Computed values

- Ga₃Cr₂Si (space group P4mm): r2SCAN ρ 6.17 g/cc, E_compound − E_competing phases 107 meV/atom, cohesive energy (E_coh) 3.41 eV/atom, Fermi-level density of states 0.46 per eV per atom
- IrMg₂O₄ (space group Imma): r2SCAN E_form -2.03 eV/atom
- GaS₂ (space group P2₁): r2SCAN+rVV10 mean atomic volume 23.9 Å³/atom
- VSnF₄ (space group P2₁/c): r2SCAN+U+rVV10 maximum atomic magnetic moment μ_max 2.26 μ_B, magnetic polarization J 0.00 T, lowest energy among non-FM spin configurations, referenced to FM -6 meV per magnetic atom
- CoIr (space group P4/mmm): r2SCAN maximum atomic magnetic moment μ_max 1.99 μ_B, magnetic polarization J 0.00 T, Fermi-level spin polarization magnitude 0.00 %, lowest energy among non-FM spin configurations, referenced to FM -66.1 meV per magnetic atom
- MnTiSi₂ (space group Pbam): r2SCAN ρ 5.01 g/cc, E_compound − E_competing phases -16 meV/atom, cohesive energy (E_coh) 4.89 eV/atom, Fermi-level density of states 0.31 per eV per atom
- Ga₃Mn₂(103) surface (space group P4/mmm): r2SCAN E_vac − E_F 4.56 eV
- PtNi₅O₈ (space group Immm): r2SCAN+U B_0 153 GPa
- MoNaGeP₃ (space group P3m1): r2SCAN+rVV10 modulus of rigidity (G) 40 GPa, elastic modulus 101 GPa
- Ti₂Si₅ (space group I4/mmm): r2SCAN ρ 3.60 g/cc, E_compound − E_competing phases 347 meV/atom, cohesive energy (E_coh) 4.79 eV/atom, Fermi-level density of states 0.32 per eV per atom
- SnSc₂Te₅ (space group C2/m): r2SCAN+rVV10 mean atomic volume 31.0 Å³/atom
- Mn₁₂Nb₂Ti₃Zr (space group P-62m), double counting: fixed, bands: r2scan, kelvin: 600: r2SCAN+DMFT at 600 K with a fixed double counting, paramagnetic DMFT-calculated electronic gap of the paramagnet 0.0 eV, maximum persistent local magnetic moment along one axis in the paramagnetic state (DMFT) 0.89 μ_B, maximum DMFT instantaneous local moment √⟨m_z²⟩ 2.24 μ_B
- Sc₂YN₃(10-12) surface (space group P-3m1): r2SCAN specific surface energy 1.19 J/m^2
- VMnCa₂O₄ (space group P2/m): r2SCAN+U mean atomic volume 11.9 Å³/atom
- Cr₄Sb₂P₃ (space group P2₁/m): r2SCAN+rVV10 E_form -0.34 eV/atom
- Pd₆FeTm (space group P4/mmm): PBEsol+DMFT at 600 K with a fixed double counting, paramagnetic (remark: 4f levels left out) DMFT-calculated electronic gap of the paramagnet 0.0 eV
- ZnLi₂S₂ (space group P3m1), without spin polarization: r2SCAN ρ 2.88 g/cc, cohesive energy (E_coh) 3.36 eV/atom
- Eu2LuS3 (space group P-3m1): r2SCAN ρ 6.96 g/cc, E_compound − E_competing phases 6 meV/atom, cohesive energy (E_coh) 5.27 eV/atom, Fermi-level density of states 0.28 per eV per atom
- AlGe₂N₃ (space group Pmn2₁): r2SCAN ρ 4.55 g/cc, E_compound − E_competing phases 126 meV/atom, cohesive energy (E_coh) 4.80 eV/atom
- Ti2RuO6 (space group P21/c): LAK net spin moment 0.00 μB/atom
- HfMo2O6 (space group R32): r2SCAN E_form -2.36 eV/atom
- Pd₂Ni (space group P4/mmm): PBEsol+DMFT at 600 K with a fixed double counting, paramagnetic DMFT-calculated electronic gap of the paramagnet 0.0 eV, mass enhancement m*/m from DFT+DMFT 1.90, Sommerfeld coefficient γ per formula unit from DMFT 33.2 mJ/(mol K²), maximum DMFT instantaneous local moment √⟨m_z²⟩ 1.08 μ_B, maximum persistent local magnetic moment along one axis in the paramagnetic state (DMFT) 0.60 μ_B
- Zn3MnVN4 (space group P2): r2SCAN maximum atomic magnetic moment μ_max 3.62 μ_B, magnetic polarization J 0.00 T, Fermi-level spin polarization magnitude 31 %, lowest energy among non-FM spin configurations, referenced to FM -140 meV per magnetic atom
- RbBC₈ (space group P-62m): r2SCAN+rVV10 modulus of rigidity (G) 64 GPa, elastic modulus 155 GPa
- CdGaAlS4 (space group I-4), gap: G0W0, wavelength: 589, thickness: 500: r2SCAN with independent particles and G0W0's gap, where absorption reaches 1 per μm absorption onset (α = 1 μm⁻¹) 4.10 eV
- In₂CuGe₂N₅ (space group Cc): r2SCAN ρ 6.63 g/cc, E_compound − E_competing phases 89 meV/atom, cohesive energy (E_coh) 4.07 eV/atom
- Sn3S5 (space group C2/m): r2SCAN+rVV10 computed direct gap E_g^dir 1.06 eV
- SnTa (space group R-3m): r2SCAN ρ 12.15 g/cc, E_compound − E_competing phases 60 meV/atom, cohesive energy (E_coh) 5.61 eV/atom, Fermi-level density of states 0.44 per eV per atom
- Cs₃TeO₄I (space group P3m1): r2SCAN computed direct gap E_g^dir 3.46 eV
- Fe₇Mo₂Ti₄(01-18) surface (space group R-3m): r2SCAN E_vac − E_F 3.72 eV
- ZrPdCoO₆ (space group P4₂nm): r2SCAN+U net spin moment 0.00 μB/atom
- Ta₂RuO₇ (space group Cm): r2SCAN+rVV10 E_form -2.43 eV/atom